Simulation summary

1. antipolar orthorhombic (Pbca) ZrO2 with Gd on 6.25% of the cation sites and compensating vacancies on 1.56% of the O sites, clamped to the polar phase's (111) plane at +1% biaxial strain, in its own lowest orientation, one quasi-random Zr30Gd2O63 cell: HSE06 on r2SCAN+rVV10 geometries (remark: not checked against measurements) total energy relative to the ferroelectric orthorhombic (Pca2_1) film 0.3 meV per formula unit
2. cyclic surface species [CH₂CH₂CH₂CH₂CH₂] on the Al termination of RuAl(100): RPBE//rev-vdW-DF2 (remark: the same calculation in rev-vdW-DF2 missed its lab check) binding energy to the surface (negative if bound) 0.16 eV, formation energy relative to CH₄(g) and H₂(g) 4.26 eV
3. atomic Cl adsorbed on α-cristobalite SiO2(101) with 4.9 OCH3 per nm², coverage 0.61 per nm²: rev-vdW-DF2//r2SCAN+rVV10 (remark: not checked against measurements; at best metastable, as a reacted form is lower in r2SCAN+rVV10) ΔE_ads (negative means binding) -0.73 eV, E_ads (vs. ½ Cl₂) 0.69 eV
4. monoclinic HfO2 (space group P21/c), Na on Hf's site, charge -2, spin 1/2, about C1 symmetry, nucleus: Hf with 7 O at 2.04 to 2.26 Å, 4.01 Å from the atom with the most spin: DD-PBE0 on HSE06 geometries (remark: this charge is never the stable one) spin density integrated over the atom's Voronoi cell 0.007 electrons
5. InGaZnO₄ (amorphous, low density, 5.53 g/cm³), In atom (bonded to 5 O; 3.71 Å from the defect) at an O vacancy holding two H (charge +2; as one H on metal and a hydroxyl; the missing O was bonded to 4 In; nearest metals In at 2.3 Å, In at 2.3 Å, In at 2.3 Å, In at 2.6 Å and Ga at 3.6 Å): r²SCAN (remark: not checked against measurements; a learned potential made the glass; without the cell's charged background, about 0.2 eV higher per unit of positive charge; with the core hole its sign may differ) In 1s BE shift (initial state only) vs. mean In BE of the defect-free film 0.16 eV, defect-induced initial-state shift in the In 1s binding energy of the same atom 0.12 eV
6. Mo(110) with one threefold-site O atom per two top-layer Mo atoms (2×1 periodicity), C atom (bonded to 3 H and C) of intact adsorbed MeCHO, surface concentration Γ = 0.89 nm⁻²: PBEsol ΔSCF on r2SCAN+rVV10 geometries C 1s core-level binding energy relative to EF (calibrated against one experimental peak) 284.23 eV
7. amorphous oxide with a metal composition of In:Ga:Zn = 2:2:1, O atom (bonded to 2 In and 1 Ga at 1.92 to 2.10 Å), defect-free, melt-quenched sample 3: r2SCAN with semicore states (remark: such values missed their lab check; a learned potential made the glass) ¹⁷O quadrupole coupling constant (C_Q) 4.56 MHz
8. surface reaction CH₃N(CH₃)CH₂CHN(CH₃)CH₃* → CH₃N(CH₃)CHCHN(CH₃)CH₃* + H* on the Ni-terminated δ-Ni₂Si(100) surface (axes b < a < c): harmonic transition-state theory on optB88-vdW//rev-vdW-DF2 (remark: the same calculation in rev-vdW-DF2 missed its lab check on barriers) log10 of the forward rate constant in s⁻¹ at 200 °C 4.8, log10 of the forward rate constant in s⁻¹ at 300 °C 6.4, log10 of the forward rate constant in s⁻¹ at 400 °C 7.6, common logarithm of the rate constant of the back reaction in s⁻¹ per site, at 300 °C and unit coverages 6.2
9. hydrogenated amorphous silicon, with 10% H (modelled as H12Si108), reaction Si-Si + NH3 → Si-NH2 + H-Si of one molecule with one Si-Si bond, lowest found in a search over such bonds: r2SCAN+rVV10 (remark: barely checked against measurements; a learned potential made the glass; some cells of the glass have a lower form; probably about 0.2 eV too low, to judge by coupled cluster on molecules; the energy may include a settling of the glass) energy of the activated complex relative to the free gas and the bare glass 0.27 eV
10. AlCp adsorbed on Al/Co-terminated CoAl(110): rev-vdW-DF2 smallest bond length between Al of the adsorbate and Co of the surface 2.39 Å, shortest bond from adsorbate Al to surface Al 2.80 Å, length of the longest Al-C bond within the adsorbed species 2.26 Å, r_max(C–C), adsorbate-internal bonds 1.43 Å
11. gas-phase reaction YFCl2 → YCl2 + F: PBE0-D3(BJ) (remark: not checked against measurements) bond dissociation enthalpy at 298 K 644.4 kJ/mol, entropy change of the reaction at 298 K and 1 bar 128 J/(mol K)
12. δ-ZnCl2(100), ligand transfer Cl* + Al(CH3)3 → CH3* + AlCl(CH3)2, which hands CH3 to a top Zn atom (originally bonded to 4 Cl), 1.82 nm² cell: RPBE//r2SCAN+rVV10 (remark: r2SCAN+rVV10 missed its lab check on barriers) intrinsic barrier from the adsorbed state 0.82 eV, ETS relative to the separated reactants 1.03 eV, reverse reaction barrier with an intermediate as the initial state -0.04 eV, overall energy barrier, desorption included (largest energy rise from any state to any later state) 1.03 eV
13. germanium, point defect Au_Ge, spin state with total moment 1 μB for defect charge 0 and 0 μB for defect charge -1: r²SCAN (remark: the spin is unsure; depends on the cell's size; such values missed their lab check) full width at half maximum of the emission band at 0 K for electron capture at charge 0 0.05 eV, emission bandwidth at 0 K for hole capture by a center of charge -1 0.04 eV
14. amorphous oxide with a metal composition of In:Ga:Zn = 10:1:1, O atom (bonded to 2 In and 1 Zn; 3.32 Å from the defect) at an O vacancy (charge +2; the missing O was bonded to 2 In and 1 Ga; nearest metals In at 2.0 Å, In at 2.2 Å, Ga at 2.3 Å, In at 3.6 Å and Zn at 3.8 Å): r²SCAN (remark: such values missed their lab check; a learned potential made the glass; includes a lasting rearrangement of the glass) ¹⁷O quadrupole coupling constant (C_Q) 5.29 MHz, quadrupole asymmetry parameter η 0.60
15. gas-phase reaction Ti(NMe2)3(NiPr2) → TiH(NMe2)3 + iPrN=CMe2: r2SCAN-D4//PBE0-D3(BJ) (remark: not checked against measurements) enthalpy of activation at 298 K (one step) 172.3 kJ/mol
16. substitutional Al on the In site in freestanding InSe monolayer: rev-vdW-DF2 (remark: a lower bound, as the guest's own compounds aren't counted; not checked against measurements) formation energy in charge state 0, In-rich conditions, with Al in equilibrium with fcc Al -0.56 eV, formation energy in charge state 0, Se-rich conditions, with Al in equilibrium with fcc Al -1.45 eV